First-principles data

HfWZn4 intermetallic (#216), neutral Zn on the W site (Zn_W), cell size N_atoms = 24 / LAK / DOS within ~0.4 eV of EF: 0.343 states/eV per atom
HfIrCuAl intermetallic (#216) / GGA-PBEsol / incompressibility: 187 GPa
Al8P5As3 (#8) / r²SCAN / lattice parameter along the a axis: 13.57 angstrom / lattice parameter b: 15.67 angstrom / c-axis lattice parameter: 12.88 angstrom
RbCuFCl2 (#140) / rMS-RPBEl / DOS within ~0.4 eV of EF: 0.213 states/eV per atom
Y8IrZn2 intermetallic (#12), (110) surface plane, 9.6 Å thick film / GGA-PBEsol / electron work function: 3.13 eV
Ba3SiO5 (I4/mcm), Pt substituting for Si, 1 in 4 / r²SCAN+D3(BJ)-ATM / cell spin magnetic moment: 2 Bohr magnetons / max. atomic spin moment ms: 0.665 Bohr magnetons
CuAg6Pd5Sn4 intermetallic (#42) / GGA-PBEsol / cell volume per atom: 16.6 Å³/atom
Rb2LiInF6 (Fm-3m), neutral Rb vacancy, 40-atom cell / r²SCAN / average outward breathing displacement of the defect's nearest neighbours: 0.058 angstrom / greatest distance moved by any host atom: 0.137 angstrom
RhPt3 intermetallic (#166), (11-20) surface plane, 6.9 Å thick film / r²SCAN / DOS within ~0.2 eV of EF: 1.705 states/eV per atom
Sc5GaTe4 (scandium gallium telluride) (#87), neutral Sc-site vacancy (V_Sc) (next to 1 Ga and 5 Te), 30 atoms per supercell, pure elements as reference / r²SCAN+SOC (remark: doubtful: it includes the strain energy of another functional's geometry) / ΔEf: 1.27 eV
YGaN2 (yttrium gallium nitride) (#156), (11-20) surface plane, 5.3 Å thick film / r²SCAN / CBM depth below vacuum: 2.46 eV
MgZn2S3 (magnesium zinc sulfide) (#36), (100) surface plane, 17.4 Å thick film / TASK / ionization potential: 6.87 eV
In3GaP2Sb2 (#160), neutral Ga on the In site (Ga_In) (next to 4 P), cell size N_atoms = 32 / r²SCAN / DOS within ~0.4 eV of EF: 0.038 states/eV per atom
Ti3Co2Al (P4/mmm) / EAM (force field) (remark: without LO-TO splitting) / highest Γ-point phonon frequency: 297 1/cm
ZrNbFe2Co2 (Imm2) / PET-OMat-S (machine-learned potential) / enthalpy of formation: -0.21 eV per atom
Ti2Pt9In intermetallic (#123) / HISS / DOS within ~0.4 eV of EF: 0.295 states/eV per atom
GaAl6BN8 (#216) / DD-r²SCANH / computed max. energy gap near EF: 5.249 eV / computed energy separation between the highest filled and lowest empty states: 5.249 eV
Zr2In (P63/mmc), (10-10) surface, 8.7 Å film / GGA-PBEsol / DOS within ~0.2 eV of EF: 1.454 states/eV per atom
(11-20)-oriented MgGeSb2 surface (#156), 4.4 Å thick film / PET-OMAD-S (machine-learned potential) / surface energy per unit area: 0.33 J/m2
Al2Te3 (aluminum telluride) (#109) / LDA / computed max. energy gap near EF: 1.543 eV / computed energy separation between the highest filled and lowest empty states: 1.543 eV; vs observed: Al2Te3 (phase not stated): band gap 2.4 eV
Ta4GaB (tantalum gallium boride) (#124), (101) surface plane, 9.6 Å thick film / LDA (remark: doubtful: it includes the strain energy of another functional's geometry) / surface energy per unit area: 3.19 J/m2
Ba2ZnAl2 intermetallic (#71) / r²SCAN / DOS within ~0.2 eV of EF: 0.801 states/eV per atom
Ta2Fe6B (tantalum iron boride) (#225), neutral B-site vacancy (V_B), cell size N_atoms = 36 / GGA-PBEsol / DOS within ~0.4 eV of EF: 1.192 states/eV per atom / DOS spin polarization near EF: -19.48 % / max. atomic spin moment ms: 1.085 Bohr magnetons
Zr3C2N (#164) / MACE-MPA-0 (machine-learned potential) / cell volume per atom: 12.8 Å³/atom
W2Ru3Ir3 intermetallic (#6), neutral Ir-site vacancy (V_Ir) (site 2 of 3), cell size N_atoms = 32 / HSE / DOS within ~0.4 eV of EF: 0.400 states/eV per atom
CaWO4 (P2/c), (010) surface, 17.3 Å film / revTPSS / ionization potential: 6.87 eV
Ti2InN (P63/mmc), (10-10) surface, 7.9 Å film / HISS / electron work function: 3.76 eV
Cu3Sn (P63/mmc), Sb substituting for Cu, 1 in 18 / vdW-DF-cx / DOS within ~0.4 eV of EF: 0.291 states/eV per atom
ZrTa2N (zirconium tantalum nitride) (#129), B at the N position (B_N), site fraction 1/8 / r²SCAN / DOS within ~0.4 eV of EF: 0.617 states/eV per atom
SnGe5 (tin germanide) (#20), N at the Ge position (N_Ge) (site 2 of 4), site fraction 1/20 / PET-OMat-S (machine-learned potential) / ΔE_sub: 1.90 eV
GdNiBi intermetallic (#216) / GGA-PBEsol / max. atomic spin moment ms: 6.970 Bohr magnetons
shcherbinaite (V2O5), Rh at the vanadium position (Rh_V), site fraction 1/8 / r²SCAN / lattice parameter along the a axis: 3.558 angstrom / lattice parameter b: 11.75 angstrom / c-axis lattice parameter: 4.232 angstrom / ⟨d⟩ from the doped site to its 5 NNs: 1.917 angstrom / relative variation of the volume per atom: -0.777 %